Simulation summary

DFT (PBE) predicts that TiVO4 in Pc (+0.75% biaxial strain in the (001) plane) has a density of states within about 0.4 eV of the Fermi energy of 0.340 states/eV per atom, a spin polarization P close to the Fermi level of 89.83 %, a maximum spin magnetic moment on a single atom of 0.969 μB, an E_strain of 0.867 meV/atom and a mean biaxial stress (tension positive) of 2.189 GPa.
DFT (PBEsol) predicts that Cr₆PSb₅ in R32, #155 (lattice fixed to that of Cr₆PAs₅) has a density of states within about 0.4 eV of the Fermi energy of 0.744 states/eV per atom, a spin polarization P close to the Fermi level of 10.30 % and a maximum spin magnetic moment on a single atom of 1.574 μB.
DFT (PBEsol) predicts that the lithium lanthanum vanadium arsenide LiLaVAs₂ in Pmmm, #47 (collinear AFM, moments changing sign from one (010) plane to the next) has a density of states within about 0.4 eV of the Fermi energy of 0.443 states/eV per atom, a maximum spin magnetic moment on a single atom of 2.070 μB and a ΔE with respect to the FM-initialized state of -155.0 meV per V atom.
r2SCAN meta-GGA predicts that the hafnium zirconium titanium nitride HfZrTi₂N₄ in Cccm, #66 has a density of states within about 0.4 eV of the Fermi energy of 0.380 states/eV per atom and an energy relative to the ordered I-4m2 structure of -8.046 meV/atom.
DFT-LDA predicts that intermetallic Mo₃Ru₃Al₅ in Cm, #8 has a density of states within about 0.4 eV of the Fermi energy of 0.718 states/eV per atom.
DFT (PBE) predicts that HgBa2Ca2Cu3O8 in P4/mmm (+1.5% biaxial strain in the (100) plane) has a density of states within about 0.4 eV of the Fermi energy of 0.146 states/eV per atom.
DFT (PBE) predicts that the ruthenium silver sulfide Ru₃AgS₃ in P6₃/m, #176 (lattice fixed to that of Mo₃AgS₃) has a density of states within about 0.4 eV of the Fermi energy of 0.714 states/eV per atom.
DFT (PBE) predicts that the calcium hafnium aluminum antimonide CaHfAl₅Sb₅ in Cm, #8 has a density of states within about 0.4 eV of the Fermi energy of 0.421 states/eV per atom.